transition-state theory on HSE06-D3(BJ)//r2SCAN+rVV10 with a ωB97M-V cluster correction run on 2×1-reconstructed Si(001), otherwise H-terminated, reaction SbH3(g) → SbH2* + H* (dissociative adsorption) at the two atoms of one dimer (bare Si and bare Si), surface supercell of 2.36 nm² (remark: r2SCAN+rVV10 missed its lab check on barriers) finished: common logarithm of the rate constant in s⁻¹ for the adsorbed reactant to cross the barrier at 800 °C = 10.3, common logarithm of the rate constant in s⁻¹ for the adsorbed reactant to cross the barrier at 1000 °C = 10.7
transition-state theory on r2SCAN+rVV10 run on clean Si(001)-2×1, strained by −3.0% in its plane, reaction In (adatom) + Si (top layer) → In (top layer) + Si (adatom) (an adatom's exchange into the top layer), 2.22 nm² cell (remark: not checked against measurements) finished: log10[k(400 °C)/s⁻¹] = -0.2, log10[k(600 °C)/s⁻¹] = 2.9, log10[k(800 °C)/s⁻¹] = 4.9, log10[k(1000 °C)/s⁻¹] = 6.2